GGA-PBEsol gives Li-site Se (Se<sub>Li</sub>) in lithium niobite (LiNbO<sub>2</sub>) (substituted fraction x = 1/8) a theoretical largest gap near E<sub>F</sub> of 0.722 eV and a theoretical ε(lowest unoccupied) − ε(highest occupied) of 0.000 eV. MS-PBEl gives Ag<sub>3</sub>Ga<sub>2</sub> [R-3] (remark: doubtful: it includes the strain energy of another functional's geometry) a formation enthalpy of 0.01 eV atom⁻¹.